Calculated properties

1. MgZnCdSe$_{3}$ in P1, No. 1: DFT (PBEsol) calculated smallest direct gap 1.347 eV